First-principles data

Ni3Al2ZnGa [C2/m] / vdW-DF3-opt1 (remark: doubtful: it includes the strain energy of another functional's geometry) / energy of mixing from Ni3Zn3Ga and Ni3Al3Ga in the R-3m structure: 3.163 meV/atom
MgLaCu [No. 189], (10-10) surface plane, 6.6 Å film / r2SCAN / density of states within about 0.2 eV of the Fermi level: 0.774 states/eV per atom